{"formula": "ScYO3", "sg": "R-3", "case": "constrained to the ScInO3 lattice", "xc": "GW (G₀W₀@r2SCAN)", "computed smallest direct gap [eV]": 6.760}